Compound  Symmetry  System  Theory  Remark  Energy of substitution [eV]
NbSiC2  P63mc, No. 186  Sc on the Nb site (Sc_Nb), 1 in 8  LDA  -  -0.67
CSi3  P3m1, No. 156  P on the C site (P_C) (site 1 of 2), 1 in 8  MACE-MPA-0 (machine-learned potential)  -  -0.02
ordered Sn0.25Si0.75  P-4m2, No. 115  Bi on the Sn site (Bi_Sn), 1 in 8  rev-vdW-DF2  doubtful: it includes the strain energy of another functional's geometry  1.15
LaBi2FeO6  R3, No. 146  Cd on the Bi site (Cd_Bi) (6-fold site), 1 in 6  r²SCAN  doubtful: it includes the strain energy of another functional's geometry  0.79
NbSi2C3  P3m1, No. 156  P on the C site (P_C) (next to 1 Nb and 3 Si), 1 in 12  PET-OMat-S (machine-learned potential)  -  0.06
HfNi2Si2  I4/mmm  Co substituting for Ni, 1 in 10  MACE-MPA-0 (machine-learned potential)  -  0.06
SnGeBi4Te8  P-1, No. 2  P on the Te site (P_Te) (site 2 of 4), 1 in 16  vdW-DF-C09  doubtful: it includes the strain energy of another functional's geometry  1.13
GeSi5N8  I-4  Al substituting for Si (site 2 of 2), 1 in 20  PBE  -  0.75
In3NP2  Pm, No. 6  Ge on the N site (Ge_N) (site 2 of 2), 1 in 4  LDA  doubtful: it includes the strain energy of another functional's geometry  1.00
Sn2GeSiO8  Cmmm, No. 65  Sb on the Sn site (Sb_Sn), 1 in 4  PBEsol  -  1.77
CdHgSSe  P3m1, No. 156  I on the Se site (I_Se), 1 in 9  LDA  -  0.05
GeCSi6  R3, No. 146  Sb on the Ge site (Sb_Ge), 1 in 4  LDA  doubtful: it includes the strain energy of another functional's geometry  1.11
ordered Ge1.5Si1.5N4  C2, No. 5  Ga on the Si site (Ga_Si) (site 2 of 2), 1 in 6  r²SCAN+D3(BJ)  doubtful: it includes the strain energy of another functional's geometry  3.02
CaF2 (calcium fluoride)  Fm-3m, No. 225  S on the F site (S_F), 1 in 16  PBE  -  7.07
W2CuAl5  P4/mmm, No. 123  In on the Al site (In_Al) (next to 6 Al, 2 Cu and 4 W), 1 in 20  PBEsol  -  1.29
InGaSbAs  R3m, No. 160  Cd on the In site (Cd_In), 1 in 7  PET-MAD-S 1.6 (machine-learned potential)  -  0.47